Calculated properties

NbAg2LiSe2S2 (P2) / PET-OMat-S (machine-learned potential) / mean atomic volume 29 Å³ per atom